Calculated properties

r2SCAN+rVV10 run on rhombohedral N2ScTi2 (space group R-3m) finished: ΔHf = -1.76 eV atom⁻¹
r2SCAN+rVV10 run on monoclinic Al3AsTe3 (space group Cm) finished: ΔHf = -0.53 eV atom⁻¹